DFT results

Q: What does r2SCAN + SOC give for rhombohedral MgAcGeI in R-3m, rhombohedral?
A: The valence spin splitting is 0.00 meV, the valence spin splitting coefficient α is 0.00 eV Å, the conduction spin splitting is 0.00 meV and the conduction spin splitting coefficient α is 0.00 eV Å.